DFT results

- AgPt4Sr2Sb3 (space group P-4m2, tetragonal), uniaxial strain ε = -4.5% along [001]: SCAN density of states within about 0.2 eV of the Fermi level 0.348 states/eV per atom
- MoNiCuAl (space group P4mm), -1% biaxial strain in the (100) plane: DFT-r2SCAN density of states within about 0.2 eV of the Fermi level 0.479 states/eV per atom, mean Fermi velocity 4.884 10⁵ m/s